Computed values

compound  symmetry  functional  polycrystalline transverse sound velocity [km s⁻¹]  elastic Debye temperature θ<sub>D</sub> [K]
ZnHg<sub>3</sub>Se<sub>4</sub>  Cm  PBEsol  1.460  162.9